Calculated properties

clean (110) face of AlSb, reaction H2S(g) → SH* + H* (dissociative adsorption; SH goes to the Al atom and H to the Sb atom) at two bonded surface atoms (bare Al and bare Sb), lateral cell area of 1.61 nm² by r2SCAN+rVV10 → S-Al bond length of the newly formed bond in the product 2.20 Å, H-Sb bond length of the newly formed bond in the product 1.78 Å